When SnTlSbBr₆ (P312, trigonal) (-3.6% (0001) biaxial strain, out-of-plane dimension fixed) is calculated with PBEsol, the calculated band gap E_g is 1.36 eV. We ran PBEsol on Al₄InBN₆ (Cm, monoclinic) and found that its strong-absorption onset (α = 10 μm⁻¹) is 3.630 eV, its reflectance (589 nm) is 18.00 %, its n at 589 nm is 2.474, its optical extinction coefficient at a wavelength of 589 nm is 0.000, its n at 193 nm is 2.554 and its optical extinction coefficient at a wavelength of 193 nm is 1.184. We ran HSE06 on PbSrCu₂Lu₂S₆ (Amm2, orthorhombic) ([100] axis strained by +1.5%, remaining dimensions unchanged) (remark: doubtful) and found that its effective mass of electrons is 0.62 m₀. When Al₂GaMg₂ (P2/m, monoclinic) is calculated with HSEsol+SOC, the calculated band gap E_g is 0.00 eV. We ran LDA on Ag₂CaGeO₄ (I222, orthorhombic) (with the lattice vectors of SrAg₂GeO₄) and found that its calculated band gap E_g is 0.00 eV. When CoPt₂Mn (I4/mmm, tetragonal) is calculated with SevenNet-l3i5 (machine-learned potential) (remark: not the ground state), the elastic tensor component C44 is 107.7 GPa, the isotropic Poisson ratio (VRH) is 0.270, the longitudinal wave velocity of the polycrystalline aggregate is 4.204 km/s, the polycrystalline shear wave velocity is 2.359 km/s and the elastic-constant Debye temperature T_D is 324.8 K. We ran LDA on ZrTe2 (R-3m) and found that its K_0 is 33 GPa. We ran PET-MAD-S 1.6+D3(BJ) (machine-learned potential) on Pd₂KCs₃H₄ (Amm2, orthorhombic) and found that its formation energy per atom is -0.27 eV/atom. When Au₂Cu₇ (P3̄1m, trigonal) is calculated with SevenNet-l3i5 (machine-learned potential), the formation energy per atom is 0.02 eV/atom. When Nb₂TaSi₆ (C222, orthorhombic) is calculated with r²SCAN, the volume is 14.5 Å³/atom. When Pb₃Ru₇ (C2/m, monoclinic) is calculated with r²SCAN, the formation energy per atom is 0.58 eV/atom. When SnInMgSb (P4mm, tetragonal) ([001] axis strained uniaxially by +0.75%) is calculated with WC (remark: doubtful), the mean density of states in a window of roughly ±0.2 eV centred on E_F is 0.407 states/eV per atom and the Fermi-surface average of v_F is 9.328 10⁵ m/s.